AlInYN3 (Amm2, orthorhombic) | HSE06 | calculated energy band gap 1.07 eV
Na2Sb2TeSe3 (Pm), -3% biaxial strain in the (001) plane, other dimensions held | PBEsol | mean nearest-neighbour distance 2.861 Å | minimum first-shell coordination distance d_min of Na 2.860 Å | distance from Na to its farthest first-shell neighbor 3.063 Å
VHfSe4 (P2/m, monoclinic), -1.5% biaxial strain in the (100) plane | PBE+D3(BJ) | lattice parameter a 5.983 Å | b-axis lattice constant 3.480 Å | unit cell dimension c 6.048 Å | calculated density 7.192 g/cm^3 | mean nearest-neighbour distance 2.540 Å | minimum first-shell coordination distance d_min of Hf 2.621 Å
Sr2PtO2S2 (Imm2) | PBE (remark: doubtful) | density of electronic states g(E) within roughly 0.2 eV on either side of the Fermi level 0.130 states/eV per atom
NbTi5 (Pmm2, orthorhombic) | PBEsol | V/N 16.6 A^3/atom
CoPtRuTa (Pmmm, orthorhombic), at 7.5 GPa | r²SCAN | V/N 13.6 A^3/atom
ordered Sn0.5Si0.5O2 (P2, monoclinic), -1% biaxial strain in the (001) plane | HSE03 | calculated energy band gap 4.21 eV
AlInScN3 (Cm, monoclinic) | PBEsol | electron effective mass 0.46 m_0